Computed values

DFT (r2SCAN) predicts that TbMn2Ge2 [I4/mmm] (remark: 4f moments left out) has a magnetization M of 0.0 Bohr magnetons per atom. r2SCAN+U gives Au2MgO4 [I41/amd] a formation enthalpy of -1.0 eV atom⁻¹. HSE06+D3 predicts that LaOSe [Cmce] (remark: without LO-TO splitting) has a highest phonon wavenumber at q = 0 (without LO–TO splitting) of 504 cm^-1. DFT (r2SCAN) gives Ta5Ge3 [I4/mcm] a bulk modulus B0 of 210 GPa.